Cohesive energy, by material and method

### UN (Fm-3m)
| source | value | notes |
|---|---|---|
| r²SCAN | 6.64 eV/atom | calculated |
| r2SCAN+rVV10 | 6.95 eV/atom | calculated |
| GGA-PBE | 7.06 eV/atom | calculated |
| experiment | 1286 kJ/mol, or 6.664 eV per atom | heats of formation |
| experiment | 6.68 eV per atom | cubic, atomization enthalpy at 298 K, thermochemical cycle |

### W (Im-3m)
| source | value | notes |
|---|---|---|
| r²SCAN | 7.97 eV/atom | calculated |
| r2SCAN+rVV10 | 8.4 eV/atom | calculated |
| GGA-PBE | 8.4 eV/atom | calculated |
| experiment | 203 kcal/mol, or 8.8 eV per atom | 298 K |
| experiment | 200 kcal/mol, or 8.67 eV per atom | 0 K |
| experiment | 859 kJ/mol, or 8.9 eV per atom | sublimation energy |

### H3PO4 (P21/c)
| source | value | notes |
|---|---|---|
| r²SCAN | 4.31 eV/atom | calculated |
| r2SCAN+rVV10 | 4.38 eV/atom | calculated |
| diffusion Monte Carlo, on the r2SCAN+rVV10 structure | 4.32 eV/atom | calculated |
| RPA, on the r2SCAN+rVV10 structure | 4.09 eV/atom | calculated |
| experiment | 3243.3 kJ/mol, or 4.2018 eV per atom | enthalpy of atomisation at 298 K |

### pyrite-type RuS2
| source | value | notes |
|---|---|---|
| GGA-PBE | 4.86 eV/atom | calculated |
| r2SCAN+rVV10 | 5.02 eV/atom | calculated |
| the RPA on formation and cohesion (on r2SCAN's orbitals) | 4.68 eV/atom | calculated |
| r²SCAN | 4.77 eV/atom | calculated |
| RPA, on the r2SCAN structure | 4.68 eV/atom | calculated |
| experiment | 4.87 eV per atom | heats of formation |

### monoclinic V2O3
| source | value | notes |
|---|---|---|
| r²SCAN | 6.22 eV/atom | calculated |
| experiment | 6.1761 eV per atom | monoclinic, 0 K |

### fcc Fe (Fm-3m)
| source | value | notes |
|---|---|---|
| r²SCAN | 4.56 eV/atom | calculated |
| experiment | 95.2 kcal/mol, or 4.13 eV per atom | γ, standard sublimation enthalpy |

### SnBr2 (Pnma)
| source | value | notes |
|---|---|---|
| r2SCAN+rVV10 | 2.95 eV/atom | calculated |
| experiment | 2.71 eV per atom | heats of formation |
| experiment | 193 kcal/mol, or 2.79 eV per atom | 298 K |

### rock-salt CaTe (Fm-3m)
| source | value | notes |
|---|---|---|
| AFQMC on cohesion (with the RPA's size correction) | 3.99 eV/atom | calculated |
| the RPA on formation and cohesion (on r2SCAN's orbitals) | 3.77 eV/atom | calculated |
| r²SCAN | 4.1 eV/atom | calculated |
| GGA-PBE | 3.82 eV/atom | calculated |
| r2SCAN+rVV10 | 4.29 eV/atom | calculated |
| experiment | 662 kJ/mol, or 3.43 eV per atom | heats of formation |

### ZrSe2 (P-3m1)
| source | value | notes |
|---|---|---|
| GGA-PBE | 5.17 eV/atom | calculated |
| experiment | 5.09 eV per atom | heats of formation |

### fcc Ag
| source | value | notes |
|---|---|---|
| GGA-PBE | 2.52 eV/atom | calculated |
| r²SCAN | 2.87 eV/atom | calculated |
| r2SCAN+rVV10 | 3.17 eV/atom | calculated |
| experiment | 68 kcal/mol, or 2.95 eV per atom | at 0 K |
| experiment | 284 kJ/mol, or 2.94 eV per atom | 0 K |

### HgTe (F-43m)
| source | value | notes |
|---|---|---|
| the RPA on formation and cohesion (on r2SCAN's orbitals) | 1.47 eV/atom | calculated |
| GGA-PBE | 1.47 eV/atom | calculated |
| r²SCAN | 1.57 eV/atom | calculated |
| r2SCAN+rVV10 | 1.78 eV/atom | calculated |
| experiment | 295 kJ/mol, or 1.53 eV per atom | heats of formation |

### cubic ThO2
| source | value | notes |
|---|---|---|
| r²SCAN | 8.07 eV/atom | calculated |
| r2SCAN+rVV10 | 8.27 eV/atom | calculated |
| experiment | 8.022 eV per atom | heats of formation |
| experiment | 7.95 eV per atom | cubic, atomization enthalpy at 298 K, thermochemical cycle |

### Mn2O3 (Pbca)
| source | value | notes |
|---|---|---|
| r²SCAN | 5.06 eV/atom | calculated |
| r2SCAN+rVV10 | 5.22 eV/atom | calculated |
| experiment | 4.686 eV per atom | rhombic, 0 K |

### AlB2-type MgB2 (P6/mmm)
| source | value | notes |
|---|---|---|
| RPA, on the r2SCAN structure | 4.36 eV/atom | calculated |
| r²SCAN | 4.88 eV/atom | calculated |
| GGA-PBE | 4.8 eV/atom | calculated |
| r2SCAN+rVV10 | 4.99 eV/atom | calculated |
| experiment | 323.3 kcal/mol, or 4.673 eV per atom | derived from the formation enthalpy |

### Sc2Se3 (Fddd)
| source | value | notes |
|---|---|---|
| r²SCAN | 5.1 eV/atom | calculated |
| diffusion Monte Carlo on cohesion (with LDA's fixed nodes) | 4.99 eV/atom | calculated |
| r2SCAN+rVV10 | 5.28 eV/atom | calculated |
| experiment | 4.91 eV per atom | heats of formation |

### alpha-Hg (R-3m)
| source | value | notes |
|---|---|---|
| r2SCAN+rVV10 | 0.74 eV/atom | calculated |
| experiment | 68 kJ/mol, or 0.705 eV per atom | solid |
| experiment | 0.694 eV per atom | solid, sublimation energy |